DFT results

Al5BO in C2
functional: SCAN
remark: doubtful: it includes the strain energy of another functional's geometry
E_mix (ref. B6O and Al6O, both R-3m): 115.0 meV atom⁻¹